Computed values

* HI on Rh(111) + 2.5 Me-amd/nm² precoverage, 1.57 nm² cell, Me-amd: N,N'-dimethylacetamidinate: optB88-vdW//rev-vdW-DF2 (remark: the same calculation in rev-vdW-DF2 missed its lab check on clean surfaces; an adsorbed state may be short-lived; the clean surface's cell may differ in width) change in adsorption energy from the clean surface (positive if weaker) 0.00 eV